Computed values

* ordered Mg0.5Cd0.25Zn0.25O in P3m1, trigonal, +2.4% biaxial strain in the (0001) plane: DFT (r2SCAN) minimum optical phonon frequency ω_min at the Γ point (imaginary modes negative) 56.71 cm^-1
* Pb2MgZnSe4 in Pm: PET-OMat-S (machine-learned potential) minimum optical phonon frequency ω_min at the Γ point (imaginary modes negative) 21.52 cm^-1
* potassium tungsten fluoride (K2WF6) in P-62m, hexagonal: DFT (PBEsol) minimum optical phonon frequency ω_min at the Γ point (imaginary modes negative) -287.5 cm^-1
* CoFe4Ni3 intermetallic in C2, monoclinic: MEAM (force field) minimum optical phonon frequency ω_min at the Γ point (imaginary modes negative) 120.9 cm^-1
* SnAg2SrS3Se in P1, triclinic: PET-OMat-S (machine-learned potential) minimum optical phonon frequency ω_min at the Γ point (imaginary modes negative) 38.05 cm^-1
* indium gallium aluminum nitride (InGa3Al2N6) in C222, orthorhombic, -3% biaxial strain in the (001) plane, other dimensions held: DFT (r2SCAN) minimum optical phonon frequency ω_min at the Γ point (imaginary modes negative) 151.1 cm^-1, direction-averaged optical dielectric constant 5.095, mean long-wavelength refractive index 2.257
* Sr2ScNbO6 in C2/m: MACE-MPA-0 (machine-learned potential) minimum optical phonon frequency ω_min at the Γ point (imaginary modes negative) 62.95 cm^-1
* VCuSn2 intermetallic in P4/mmm, tetragonal: DFT (PBEsol) (remark: not the ground state; doubtful) minimum optical phonon frequency ω_min at the Γ point (imaginary modes negative) -34.13 cm^-1